Formula; Symmetry; System; Theory; Result
Cu3Au-type Pt3Sn; -; +2% biaxial strain in (001), no Poisson relaxation; DFT-PBEsol; lowest zone-centre optic mode frequency (negative when imaginary) 73.99 cm⁻¹
La3YBi4; Cmmm; strained +2.25% in shear between [100] and [001]; DFT-HSE06; lowest zone-centre optic mode frequency (negative when imaginary) 46.93 cm⁻¹
CsLaIn2I6; R3; (0001) in-plane biaxial strain of +1.6%; DFT-r2SCAN; "lowest zone-centre optic mode frequency (negative when imaginary) 20.62 cm⁻¹; relative permittivity ε_r (electronic contribution, averaged over directions) 3.977; static refractive index n(0) averaged over directions 1.994"
In7N3Sb4; R3; P = 4 GPa; PET-OMAD-S (machine-learned potential); lowest zone-centre optic mode frequency (negative when imaginary) 31.51 cm⁻¹